Computed values

| compound | case | method | remark | initial-state ΔBE(O 1s) vs. the O mean in the defect-free film [eV] | O 1s binding energy shift without final-state effects, relative to the same atom in the absence of the defect [eV] |
|---|---|---|---|---|---|
| amorphous InGaZnO4 (cooled at 270 K/ps) | O atom (bonded to 2 In, 1 Ga and 1 Zn; 3.68 Å from the defect) at an O vacancy (charge +2; the missing O was bonded to 1 In and 2 Ga; nearest metals Ga at 1.6 Å, Ga at 2.1 Å, In at 2.3 Å, In at 3.3 Å and Zn at 3.6 Å) | r²SCAN | not checked against measurements; a learned potential made the glass; includes a lasting rearrangement of the glass; without the cell's charged background, about 0.2 eV higher per unit of positive charge; with the core hole its sign may differ | -0.30 | -0.36 |
| amorphous In-Ga-Zn-O (In:Ga:Zn = 1:1:2) | O atom (bonded to 2 Ga and 1 Zn; 3.12 Å from the defect) at an O vacancy (charge 0; the missing O was bonded to 1 In, 1 Ga and 1 Zn; nearest metals Ga at 1.4 Å, In at 1.8 Å, Zn at 2.4 Å, Zn at 3.2 Å and Zn at 3.3 Å) | r²SCAN | not checked against measurements; a learned potential made the glass; with the core hole its sign may differ | -0.04 | -0.21 |
| amorphous In-Ga-Zn-O (In:Ga:Zn = 2:1:2) | O atom (bonded to 2 In, 1 Ga and 1 Zn; 3.04 Å from the defect) at interstitial H (charge -1; as H on metal; nearest metals Zn at 1.6 Å, Ga at 1.8 Å, In at 3.0 Å, Zn at 3.5 Å and In at 3.5 Å) | r²SCAN | not checked against measurements; a learned potential made the glass; usually not the lowest form at this charge; includes a lasting rearrangement of the glass; without the cell's charged background, about 0.2 eV higher per unit of positive charge; with the core hole its sign may differ | -0.44 | -0.13 |
| amorphous Ga-Zn-O with Ga:Zn = 1:1 | O atom (bonded to 3 Ga; 2.84 Å from the defect) at interstitial H (charge -1; as H on metal; nearest metals Ga at 1.6 Å, Zn at 2.4 Å, Ga at 3.0 Å, Ga at 3.2 Å and Zn at 3.3 Å) | r²SCAN | not checked against measurements; a learned potential made the glass; usually not the lowest form at this charge; without the cell's charged background, about 0.2 eV higher per unit of positive charge; with the core hole its sign may differ | -0.28 | -0.16 |
| amorphous In-Zn-O with In:Zn = 1:5 | O atom (bonded to 1 In and 3 Zn; 3.53 Å from the defect) at an O vacancy holding one H (charge +1; as H on metal; the missing O was bonded to 4 Zn; nearest metals Zn at 1.8 Å, Zn at 1.8 Å, Zn at 2.4 Å, Zn at 2.9 Å and Zn at 3.1 Å) | r²SCAN | not checked against measurements; a learned potential made the glass; without the cell's charged background, about 0.2 eV higher per unit of positive charge; with the core hole its sign may differ | -0.04 | -0.67 |
| amorphous In-Zn-O with In:Zn = 1:1 | O atom (bonded to 2 In and 2 Zn; 3.53 Å from the defect) at an O vacancy (charge 0; the missing O was bonded to 1 In and 3 Zn; nearest metals Zn at 1.5 Å, Zn at 1.7 Å, Zn at 1.7 Å, Zn at 2.7 Å and In at 3.0 Å) | r²SCAN | not checked against measurements; a learned potential made the glass; it may ionize in a larger cell; includes a lasting rearrangement of the glass; with the core hole its sign may differ | -0.05 | -0.09 |
| amorphous In-Ga-O with In:Ga = 1:2 | O atom (of a hydroxyl; neighbours Ga at 1.89 Å (which has 4 O), Ga at 2.00 Å (5 O); H at 0.973 Å; 0.97 Å from the defect) at an O vacancy holding two H (charge +2; as one H on metal and a hydroxyl; the missing O was bonded to 4 Ga; nearest metals Ga at 1.8 Å, Ga at 2.0 Å, Ga at 2.2 Å, Ga at 2.2 Å and Ga at 3.3 Å) | r²SCAN | not checked against measurements; a learned potential made the glass; without the cell's charged background, about 0.2 eV higher per unit of positive charge; with the core hole its sign may differ | 1.10 | 1.42 |
| amorphous Ga-Zn-O with Ga:Zn = 1:2 | O atom (bonded to 1 Ga and 3 Zn; 3.80 Å from the defect) at an O vacancy holding two H (charge 0; as two H on metals; the missing O was bonded to 2 Ga and 1 Zn; nearest metals Ga at 1.8 Å, Zn at 2.0 Å, Zn at 2.5 Å, Zn at 2.6 Å and Zn at 3.5 Å) | r²SCAN | not checked against measurements; a learned potential made the glass; includes a lasting rearrangement of the glass; with the core hole its sign may differ | 0.11 | -0.13 |
| glassy Ga2O3 | O atom (bonded to 3 Ga; 3.65 Å from the defect) at interstitial H (charge +1; as a hydroxyl; nearest metals Ga at 2.3 Å, Ga at 2.6 Å, Ga at 2.7 Å, Ga at 2.8 Å and Ga at 2.9 Å) | r²SCAN | not checked against measurements; a learned potential made the glass; includes a lasting rearrangement of the glass; without the cell's charged background, about 0.2 eV higher per unit of positive charge; with the core hole its sign may differ | 0.09 | 0.06 |
| amorphous In-Ga-Zn oxide (In:Ga:Zn = 2:1:1) | O atom (of a hydroxyl; neighbours Ga at 1.87 Å (which has 4 O), Ga at 1.92 Å (5 O); H at 1.004 Å; 1.0 Å from the defect) at an O vacancy holding two H (charge +2; as one H on metal and a hydroxyl; the missing O was bonded to 2 Ga and 1 Zn; nearest metals Ga at 1.8 Å, Ga at 1.9 Å, Zn at 2.1 Å, Ga at 2.5 Å and Ga at 3.7 Å) | r²SCAN | not checked against measurements; a learned potential made the glass; without the cell's charged background, about 0.2 eV higher per unit of positive charge; with the core hole its sign may differ | 1.07 | 0.63 |
| amorphous In-Ga-Zn-O (In:Ga:Zn = 5:1:3) | O atom (bonded to 1 In and 3 Zn; 3.77 Å from the defect) at an O vacancy holding one H (charge -1; as H on metal; the missing O was bonded to 2 In, 1 Ga and 1 Zn; nearest metals Ga at 2.0 Å, In at 2.2 Å, In at 2.2 Å, Zn at 2.3 Å and In at 3.4 Å) | r²SCAN | not checked against measurements; a learned potential made the glass; it may ionize in a larger cell; metals trap two of the electrons, and in HSE06 such forms are almost never as stable as charge +1; without the cell's charged background, about 0.2 eV higher per unit of positive charge; with the core hole its sign may differ | -0.07 | -0.18 |
| amorphous In-Ga-Zn-O (In:Ga:Zn = 4:2:3) | O atom (bonded to 3 In; 3.87 Å from the defect) at interstitial H (charge -1; as H on metal; nearest metals In at 1.7 Å, In at 2.4 Å, In at 3.1 Å, Zn at 3.3 Å and Zn at 3.6 Å) | r²SCAN | not checked against measurements; a learned potential made the glass; usually not the lowest form at this charge; without the cell's charged background, about 0.2 eV higher per unit of positive charge; with the core hole its sign may differ | -0.20 | 0.03 |